When an O atom (bonded to 3 In and 1 Zn; 3.88 Å from the defect) at an O vacancy (charge +2; the missing O was bonded to 2 In and 2 Zn; nearest metals Zn at 2.1 Å, In at 2.3 Å, In at 2.3 Å, Zn at 2.4 Å and Zn at 3.5 Å) in amorphous phase of In-Ga-Zn-O with 2:1:3 cation stoichiometry is calculated with r²SCAN (remark: such values missed their lab check; a learned potential made the glass), the oxygen-17 quadrupolar coupling C_Q is -1.76 MHz and the quadrupolar asymmetry is 0.61. We ran HSE06 on r²SCAN geometries on an O atom (bonded to 1 In, 1 Ga and 1 Zn; to 1 In, 1 Ga and 2 Zn without the defect; 3.57 Å from the defect) at an O vacancy holding two H (charge 0; as one H on metal and a hydroxyl; the missing O was bonded to 3 In; nearest metals In at 2.0 Å, In at 2.2 Å, In at 2.3 Å, Zn at 3.0 Å and In at 3.2 Å) in amorphous InGaZnO4 (remark: such values missed their lab check; a learned potential made the glass; includes a lasting rearrangement of the glass) and found that its oxygen-17 quadrupolar coupling C_Q is 5.81 MHz. When an O atom (bonded to 1 Ga and 2 Zn; 3.02 Å from the defect) at interstitial H (charge +1; as a hydroxyl; nearest metals Zn at 2.4 Å, Zn at 2.4 Å, Zn at 2.6 Å, Ga at 2.7 Å and Zn at 2.7 Å) in a-GaZnO (Ga:Zn = 1:1) is calculated with HSE06 on r²SCAN geometries (remark: such values missed their lab check; a learned potential made the glass; includes a lasting rearrangement of the glass), the oxygen-17 quadrupolar coupling C_Q is 5.11 MHz. We ran HSE06 on r²SCAN geometries on an O atom (bonded to 2 Ga and 1 Zn; 2.73 Å from the defect) at interstitial H (charge +1; as a hydroxyl; nearest metals Ga at 2.3 Å, Zn at 2.5 Å, Zn at 2.5 Å, Ga at 2.9 Å and Ga at 3.1 Å) in a-GaZnO (Ga:Zn = 2:1) (remark: such values missed their lab check; a learned potential made the glass) and found that its oxygen-17 quadrupolar coupling C_Q is 5.26 MHz. We ran HSE06 on r²SCAN geometries on an O atom (neighbours In at 2.06 Å (which has 5 O), In at 2.07 Å (5 O), In at 2.07 Å (6 O); 2.51 Å from the defect) at an O vacancy (charge 0; the missing O was bonded to 4 In; nearest metals In at 1.9 Å, In at 2.0 Å, In at 2.4 Å, In at 2.5 Å and In at 3.6 Å) in amorphous In₂O₃ (remark: such values missed their lab check; a learned potential made the glass; it may ionize in a larger cell) and found that its oxygen-17 quadrupolar coupling C_Q is 5.97 MHz and its quadrupolar asymmetry is 0.39. When an O atom (bonded to 1 In and 2 Ga; 3.86 Å from the defect) at interstitial H (charge -1; as H on metal; nearest metals Ga at 1.8 Å, In at 1.9 Å, Ga at 2.8 Å, Ga at 3.0 Å and Zn at 3.2 Å) in amorphous phase of In-Ga-Zn-O with 1:4:1 cation stoichiometry is calculated with LAK on r²SCAN geometries (remark: such values missed their lab check; a learned potential made the glass; usually not the lowest form at this charge), the oxygen-17 quadrupolar coupling C_Q is 6.08 MHz. When an O atom (bonded to 1 In and 2 Ga at 1.81 to 2.15 Å) in a-InGaO (In:Ga = 1:5) (defect-free quenched configuration #6) is calculated with HSE06 on r²SCAN geometries (remark: such values missed their lab check; a learned potential made the glass), the oxygen-17 quadrupolar coupling C_Q is 4.52 MHz. When an O atom (bonded to 2 In and 2 Ga; 3.63 Å from the defect) at an O vacancy holding one H (charge -1; as H on metal; the missing O was bonded to 2 In and 1 Ga; nearest metals Ga at 1.5 Å, In at 2.0 Å, In at 2.6 Å, In at 3.2 Å and Ga at 3.2 Å) in a-InGaO (In:Ga = 2:1) is calculated with LAK on r²SCAN geometries (remark: such values missed their lab check; a learned potential made the glass; it may ionize in a larger cell; metals trap two of the electrons, and in HSE06 such forms are almost never as stable as charge +1; the sign means little, as η is near 1), the oxygen-17 quadrupolar coupling C_Q is -1.98 MHz. When an O atom (bonded to 1 In and 2 Ga at 1.87 to 2.05 Å) in a-InGaO (In:Ga = 1:2) (defect-free quenched configuration #7) is calculated with r²SCAN (remark: such values missed their lab check; a learned potential made the glass), the oxygen-17 quadrupolar coupling C_Q is 4.78 MHz and the quadrupolar asymmetry is 0.55. When an O atom (bonded to 2 In and 2 Zn; 3.93 Å from the defect) at an O vacancy holding two H (charge 0; as two H on metals; the missing O was bonded to 2 In, 1 Ga and 1 Zn; nearest metals Zn at 1.7 Å, Ga at 2.0 Å, In at 2.8 Å, In at 2.8 Å and In at 3.2 Å) in amorphous phase of In-Ga-Zn-O with 3:2:1 cation stoichiometry is calculated with r²SCAN (remark: such values missed their lab check; a learned potential made the glass; includes a lasting rearrangement of the glass), the oxygen-17 quadrupolar coupling C_Q is -3.07 MHz and the quadrupolar asymmetry is 0.65. We ran HSE06 on r²SCAN geometries on an O atom (bonded to 1 In, 1 Ga and 1 Zn; 2.85 Å from the defect) at an O vacancy (charge 0; the missing O was bonded to 1 In and 2 Ga; nearest metals Ga at 1.5 Å, Ga at 1.6 Å, In at 2.3 Å, Zn at 2.9 Å and Zn at 2.9 Å) in amorphous In-Ga-Zn oxide (In:Ga:Zn = 1:2:1) (remark: such values missed their lab check; a learned potential made the glass; the sign means little, as η is near 1) and found that its oxygen-17 quadrupolar coupling C_Q is 4.75 MHz. We ran HSE06 on r²SCAN geometries on an O atom (bonded to 1 In, 1 Ga and 2 Zn; 2.54 Å from the defect) at an O vacancy with one H 3.9 Å away (charge -1; as H on metal; the missing O was bonded to 1 Ga and 3 Zn; the metals nearest to the vacant site are Ga at 1.6 Å, Zn at 1.6 Å, Ga at 2.0 Å, Ga at 3.2 Å and Ga at 3.3 Å) in amorphous phase of In-Ga-Zn-O with 1:3:2 cation stoichiometry (remark: such values missed their lab check; a learned potential made the glass; it may ionize in a larger cell; metals trap two of the electrons, and in HSE06 such forms are almost never as stable as charge +1; the sign means little, as η is near 1) and found that its oxygen-17 quadrupolar coupling C_Q is -3.39 MHz.